{"compound": "zinc blende Ge₀.₅Si₀.₅", "system": "substitutional gallium impurity at the silicon site, ordered host, defect in charge state -1", "method": "GGA-PBEsol", "Ga-Ge bond length (4 nearest Ge atoms) [angstrom]": 2.41, "harmonic gallium–germanium stretch constant for the 4 closest germanium atoms [eV/Å²]": 7.0}